1. monoclinic HfO2 (space group No. 14), Al_Hf–H_i pair, charge -2, C1 symmetry: PBEsol at r2SCAN's lattice mean distance from H to 2 Hf neighbours (for the defect's H) 2.094 Å, mean distance from Al to 2 O neighbours (for the defect's Al) 1.892 Å